Calculated properties

RbTlVCl4 in I4mm by r²SCAN+U+rVV10 -> mean Bader basin volume (Rb) 27.5 Å³, mean Bader basin volume (Tl) 32.1 Å³, mean Bader basin volume (V) 11.0 Å³, mean Bader basin volume (Cl) 29.9 Å³
C12H14CoLiN10O2 in C2/c by HSE -> calculated band gap 6.07 eV